DFT results

FeB-type HfB | Ziman's formula (on r2SCAN's electron-phonon coupling, with PBEsol's spin-orbit correction) | r2SCAN phonon-limited temperature coefficient of resistivity α at 300 K with any correction for spin-orbit coupling 0.415 % per K
orthorhombic GaEr2Se (Cmcm, #63) | Boltzmann equation in r2SCAN+rVV10 | ratio of coherence conductivity κc to total lattice thermal conductivity κL at 300 K (BTE with the r2SCAN functional) 2.00 % | average phonon linewidth-to-frequency ratio at 300 K from the Boltzmann transport equation with r2SCAN 0.90 %
rhombohedral SnSb2Te4 (R-3m, #166) | phonons at Γ and the response to a field (r2SCAN+rVV10) | relative permittivity εr (static, AMSET input) 284.7 | effective polar optical phonon energy 17 meV
InAlSeS2 (P61) | r2SCAN+rVV10 with independent particles and HSE06's gap, at long wavelengths | independent-particle birefringence Δn in the long-wavelength limit 0.006 | zero-frequency IPA refractive index n(0) 2.39
MoCuO4-III | r2SCAN, with HSE06's ε∞ | frequency of the highest optical mode at the Γ point (LO–TO splitting included) 939 cm-1
ScSbS3 (P21/m) | Boltzmann equation in r2SCAN+D4 | ratio of coherence conductivity κc to total lattice thermal conductivity κL at 300 K (BTE with the r2SCAN functional) 3.70 % | isotropic average of the lattice thermal conductivity tensor at 300 K (Boltzmann transport, r2SCAN meta-GGA) 5.19 W/(m K) | mean relative phonon linewidth at 300 K (dispersion-corrected r2SCAN) 1.7 % | minimum over directions of the lattice thermal conductivity κl at 300 K from r2SCAN Boltzmann transport 1.18 W/(m K) | ratio of the largest to the smallest principal lattice thermal conductivity at 300 K in r2SCAN with van der Waals interactions 7.4
thiospinel CuIr2S4 (Fd-3m) | DFT (r2SCAN) | D_calc 8.00 g/cc | formation energy with respect to competing phases -31 meV/atom | E_coh 4.77 eV per atom | D(EF) 0.56 per eV per atom; vs expt.: density = 7.84 g/cm³ (cuproiridisite)
tetragonal SnK2Te5 (I4/mcm, #140), temperature: 300 | Boltzmann equation in the hybrid HSE06 | average κL at 300 K (HSE06, BTE) 0.50 W/(m K) | phonon thermal conductivity κph in the direction where it is lowest, from the Boltzmann equation with HSE06 at 300 K 0.31 W/(m K) | κL,max/κL,min at 300 K (HSE06, BTE) 2.86 | mode-averaged relative phonon linewidth ⟨Γ/ω⟩ (HSE06 + BTE, 300 K) 5.70 % | off-diagonal fraction κOD/κL at 300 K from phonon Boltzmann transport at the HSE06 level 27.00 %
alpha-V2Zn3O8 | DFT (r2SCAN) | E_form -2.15 eV per atom
monoclinic Sc6SbS5 (C2/m, #12) | the bands' velocities (r2SCAN, with PBEsol's spin-orbit correction) | plasma energy ħω_p (r2SCAN) 3.69 eV
tetragonal Rh3LaP (I4mm, #107) | DFT (r2SCAN) | bulk modulus K 164 GPa
Ta4Ga2C (P-3m1) | DFT (r2SCAN) | net magnetization 0.00 Bohr magnetons per atom
orthorhombic CaBa2As2 (Ibam, #72) | r2SCAN+rVV10 | max. principal κL (300 K, BTE, r2SCAN) 1.67 W/(m K)
Ti2Cu3 (P4/nmm), (001) surface | r2SCAN+rVV10 | surface formation energy 2.49 J m⁻²
YCo3Ni2 (P6/mmm), (21-31) surface | DFT (r2SCAN) | surface formation energy 2.09 J m⁻²
zincblende AlP, start: r²SCAN | G0W0@r2SCAN | smallest direct energy gap from single-shot GW with r²SCAN orbitals and eigenvalues 4.46 eV | Eg,dir − Eg (G0W0 on r2SCAN) 1.81 eV; vs expt.: smallest direct gap = 3.62 eV
monoclinic AlSrSiN3 (Cc, #9) | DFT (r2SCAN) | bulk modulus K 172 GPa
monoclinic GaAlO3 (C2/m) | DFT (r2SCAN) | D_calc 4.89 g/cc | formation energy with respect to competing phases 2 meV/atom | E_coh 5.69 eV per atom
Cd2SbAs2I (C2/c) | r2SCAN+rVV10 | D_calc 5.97 g/cc | formation energy with respect to competing phases -4 meV/atom | E_coh 2.43 eV per atom
chalcopyrite ZnSiAs2 (I-42d, #122) | Boltzmann equation in r2SCAN+rVV10 | lattice thermal conductivity anisotropy ratio κ_max/κ_min at 300 K (BTE, r2SCAN) 1.12 | minimum over directions of the lattice thermal conductivity κl at 300 K from r2SCAN Boltzmann transport 21.09 W/(m K) | mean relative phonon linewidth at 300 K (dispersion-corrected r2SCAN) 0.4 % | isotropic average of the lattice thermal conductivity tensor at 300 K (Boltzmann transport, r2SCAN meta-GGA) 22.75 W/(m K); vs expt.: thermal conductivity = 14 W/(m K) (298 K)
orthorhombic In2Pd5 (Ibam, #72) | DFT (r2SCAN) | avg. imaginary dielectric constant from band-to-band transitions (800–2500 nm) 29.0 | average 700–1350 nm optical absorption per particle volume for a small spherical nanoparticle in water 5.2 μm² per μm³ | average 400–700 nm optical absorption per particle volume for a small spherical nanoparticle in water 20.8 μm² per μm³
orthorhombic Al2Ca3Ge2 (Immm, #71) | anisotropic Eliashberg theory in r2SCAN | anisotropic Eliashberg Tc with the r2SCAN functional (incl. SOC correction, if any) 0.0 K
tetragonal FeLaGe3(100) surface (I4mm, #107) | DFT (r2SCAN) | electron work function 3.74 eV
rhombohedral Sc8CN3 (R-3m, #166) | DFT (r2SCAN) | r2SCAN square-wire resistivity ρ (w = 8 nm, T = 300 K, any SOC correction included) 30.9 μΩ-cm | electron Drude lifetime τD at T = 300 K from r2SCAN, with spin–orbit correction if any 16.9 fs | resistivity due to phonon scattering at 77 K, calculated with Ziman's formula 1.62 μΩ-cm | unscreened plasma frequency (r2SCAN, spin-orbit corrected where applicable) 3.31 eV | r2SCAN phonon-limited temperature coefficient of resistivity α at 300 K with any correction for spin-orbit coupling 0.445 % per K | ratio of worst-direction to best-direction resistivity in r2SCAN, after any SOC correction 4.43